DFT results

Calculations on RbCN [Pmmn] with r2SCAN+rVV10 yield a calculated minimum vertical gap between the valence and conduction bands of 5.82 eV.
Calculations on NaNbO2 [R3m] with HSE yield a formation energy of -2.29 eV atom⁻¹.
Calculations on BaTl3 [P63/mmc] with r2SCAN+rVV10 yield a mass per unit volume of 9.63 g cm⁻³, an E_hull (compound itself excluded from the hull) of 5 meV atom⁻¹, a cohesive energy of 2.72 eV atom⁻¹ and a Fermi-level density of states of 0.48 per eV per atom.
With an optimally tuned hybrid with spin-orbit coupling, we obtain for CsICl2 [R-3m] a calculated band gap of 4.77 eV.